Within PBEsol, Ag2CuAl intermetallic (P3m1, #156) is found to have an average volume per atom of 15 Å3/atom.